Computed values

crystal, symmetry, case, functional, remark, result
InGa2Bi3, P3m1, -, PBE, -, E_f 0.0 eV/atom
GdGaAl2O6, R3, at the lattice parameters of InGaAl2O6, PBE, doubtful, mh* (harmonic average over directions) 2.027 m_0